Calculated properties

1. LaMnN3 (space group C2/m): r2SCAN average Bader charge of La 1.92 e, average Bader charge of Mn 1.20 e, average Bader charge of N -1.04 e
2. NaOsH2Cl8 (space group C2/m): r2SCAN+rVV10 average Bader charge of Na 0.89 e, average Bader charge of Os 1.73 e, average Bader charge of H 0.36 e, average Bader charge of Cl -0.42 e
3. C13H14N2O6 (space group P1): r2SCAN+rVV10 average Bader charge of C 0.46 e, average Bader charge of H 0.18 e, average Bader charge of O -1.19 e, average Bader charge of N -0.68 e
4. SrCaAg (space group C2/m): r2SCAN average Bader charge of Sr 1.03 e, average Bader charge of Ca 0.83 e, average Bader charge of Ag -1.86 e
5. Ti3VMo (space group P21/m): r2SCAN average Bader charge of Ti 0.82 e, average Bader charge of V -0.62 e, average Bader charge of Mo -1.85 e
6. USn2Cl8 (space group C2/m): r2SCAN+rVV10 average Bader charge of U 2.40 e, average Bader charge of Sn 1.37 e, average Bader charge of Cl -0.64 e
7. MnNiCuGa (space group F-43m): r2SCAN average Bader charge of Mn 0.57 e, average Bader charge of Ni -0.32 e, average Bader charge of Cu -0.22 e, average Bader charge of Ga -0.04 e
8. As2S3 (space group C2/m): r2SCAN+rVV10 average Bader charge of As 0.88 e, average Bader charge of S -0.59 e
9. YNi4Sn (space group Cmmm): r2SCAN average Bader charge of Y 1.71 e, average Bader charge of Ni -0.42 e, average Bader charge of Sn -0.04 e
10. Sc2TaRu3 (space group Cmmm): r2SCAN average Bader charge of Sc 1.52 e, average Bader charge of Ta 1.22 e, average Bader charge of Ru -1.42 e
11. YTiIr2 (space group Fm-3m): r2SCAN average Bader charge of Y 1.66 e, average Bader charge of Ti 1.53 e, average Bader charge of Ir -1.59 e
12. MgPd7Au4 (space group P-1): r2SCAN average Bader charge of Mg 1.62 e, average Bader charge of Pd -0.13 e, average Bader charge of Au -0.17 e
13. NbW (space group P4/nmm): r2SCAN average Bader charge of Nb 0.48 e, average Bader charge of W -0.48 e
14. calcite-type CrBO3: r2SCAN+U average Bader charge of Cr 1.95 e, average Bader charge of B 2.42 e, average Bader charge of O -1.46 e
15. Ta2Te3S (space group P-1): r2SCAN+rVV10 average Bader charge of Ta 1.37 e, average Bader charge of Te -0.56 e, average Bader charge of S -1.05 e
16. AgZn6Ga8 (space group R-3): r2SCAN average Bader charge of Ag -0.52 e, average Bader charge of Zn 0.02 e, average Bader charge of Ga 0.05 e
17. X2-Er2SiO5 (space group C2/c): r2SCAN average Bader charge of Er 2.24 e, average Bader charge of Si 3.31 e, average Bader charge of O -1.56 e
18. LaRuAsF (space group P4/nmm): r2SCAN average Bader charge of La 1.87 e, average Bader charge of Ru -0.38 e, average Bader charge of As -0.63 e, average Bader charge of F -0.86 e
19. Zn5TeSe4 (space group I-4m2): r2SCAN average Bader charge of Zn 0.79 e, average Bader charge of Te -0.60 e, average Bader charge of Se -0.83 e
20. BiWO4 (space group Cmcm): r2SCAN+U average Bader charge of Bi 1.99 e, average Bader charge of W 2.90 e, average Bader charge of O -1.22 e
21. Mn6CoIr (space group Amm2): r2SCAN average Bader charge of Mn 0.35 e, average Bader charge of Co -0.48 e, average Bader charge of Ir -1.64 e
22. ErNi2B2C (space group I4/mmm): r2SCAN average Bader charge of Er 1.80 e, average Bader charge of Ni -0.13 e, average Bader charge of B 0.49 e, average Bader charge of C -2.51 e
23. KSeO3F (space group P-3m1): r2SCAN average Bader charge of K 0.91 e, average Bader charge of Se 2.98 e, average Bader charge of O -1.08 e, average Bader charge of F -0.65 e
24. Zr3Si (space group I4/mmm): r2SCAN average Bader charge of Zr 0.59 e, average Bader charge of Si -1.76 e